Computed values

According to transition-state theory on r2SCAN+rVV10, the reaction O-AlMeCl* + H2O2 → O-AlCl(OMe)* + H2O (oxidant's insertion; following O-H* + AlMe2Cl → O-AlMeCl* + CH4; the grafted Al is bonded to one O and one OH of the surface) on (101)-oriented alpha-cristobalite SiO₂ with a silanol number of 4.9 OH/nm2 (all single silanols) (simulation box cross-sectional area: 1.63 nm2) (remark: not checked against measurements; a higher saddle may lie on the way) has a log10 of the rate constant of crossing the barrier in s⁻¹ (from the adsorbed state, 300 °C) of 3.3 and a log10 of the rate constant of crossing the barrier in s⁻¹ (from the adsorbed state, 400 °C) of 4.7.